BiMg2ZrO6 (R3) | r2SCAN shifted to the HSE06 gap | refractive index n (λ → ∞) 2.22 | high-frequency dielectric constant ε∞ 4.93 | index of refraction at 589 nm 2.42 | birefringence Δn at long wavelengths 0.115 | optical birefringence at 589 nm 0.159 | optical absorption edge at 1 μm⁻¹ (direct transitions only) 2.56 eV
SrZn2Sb2 (Amm2) | r2SCAN+rVV10 | optical reflectivity R at 450 nm 50 % | optical reflectivity R at 550 nm 43 % | optical reflectivity R at 633 nm 39 % | optical reflectivity R at 650 nm 39 %
TlAm2I6 (P-31m) | r2SCAN+rVV10 | magnitude of the spin contribution to the americium magnetic moment in the presence of SOC 6.18 Bohr magnetons | net spin magnetisation including spin-orbit coupling 12.72 μB per formula unit
C7H6CuN4 (Cmcm) | r2SCAN+rVV10 | enthalpy of formation 0.09 eV atom⁻¹
LaNiIn3 (I4mm) | r²SCAN | enthalpy of formation -0.51 eV atom⁻¹
Au2InGaO6 (C2/c) | HSE | calculated Eg 2.72 eV
LiTlPtO4 (Imma) | r2SCAN shifted to the HSE06 gap | calculated absorption onset energy minus bandgap 0.79 eV | optical absorption edge at 10 μm⁻¹ (direct transitions only) 3.66 eV | direct contribution to the absorption coefficient at 589 nm 0.00 per μm | ideal solar cell efficiency for a 0.5 μm thick absorber with direct absorption only 2.2 %
CaPtGa3 (I4mm) | r²SCAN | absorption cross section per particle volume (C_abs/V) for a small sphere immersed in water, 400 to 700 nm 22 μm²/μm³ | absorption cross section per particle volume (C_abs/V) for a small sphere immersed in water, 700 to 1350 nm 4.0 μm²/μm³
CaFe4O6 (Cmcm) | HSE | calculated Eg^dir 1.47 eV
indium(III) arsenate (I4_1/amd) | r2SCAN shifted to the HSE06 gap | refractive index for 589 nm light polarised normal to the c axis 1.86 | refractive index nc at 589 nm 1.97
Mn2CuGe (P4/mmm) | r²SCAN | C11 162 GPa | C12 54.0 GPa | C13 79.0 GPa | C33 167 GPa | C44 84.3 GPa | C66 63.9 GPa
Y5PtSb2 (Pnma) | r2SCAN+rVV10 | enthalpy of formation -1.13 eV atom⁻¹
Sr6As3P (P2_1/c) | r2SCAN+rVV10 | electron effective mass along b 0.22 mₑ | me* perpendicular to that axis 0.21 mₑ
Y4Rh3Zn (P4/mmm) | r²SCAN | volume 20.6 Å³ per atom
NbNi6Ga (P-6m2) | r²SCAN | color coordinate L* 82 | CIE a* 1 | b* value 1 | chroma (C*ab) 1
CaPdAl6 (P4/mmm) | r²SCAN | rigidity modulus 42.1 GPa | Young's modulus 108 GPa | transverse contraction ratio 0.28 | calculated density 3.32 g/cm3 | B 80.8 GPa | AU 0.39